Computed values

Formula  Space group  Case  Functional  Remark  Result
ordered In0.75Ga0.25P0.75Sb0.25  Pm, no. 6  neutral Sb_In defect (next to 3 P and 1 Sb), 32-atom host supercell  PBE+D3(BJ)  doubtful  net spin moment of the cell 0.163 μB; largest spin moment on one atom 0.069 μB
sodium copper oxide (NaCu4O4)  P-3m1, no. 164  -  PBE  doubtful  lattice constant c 13.08 Å